First-principles data

amorphous InGaZnO4, O atom (bonded to 1 In and 3 Zn; 3.30 Å from the defect) at interstitial H (charge -1; as a hydroxyl; nearest metals Zn at 2.4 Å, Zn at 2.6 Å, In at 2.8 Å, In at 2.8 Å and In at 2.9 Å)
functional: HSE06 on r2SCAN geometries
remark: such values missed their lab check; a learned potential made the glass; it may ionize in a larger cell; metals trap two of the electrons, and in HSE06 such forms are almost never as stable as charge +1
C_Q (e²qQ/h) of ¹⁷O: -1.54 MHz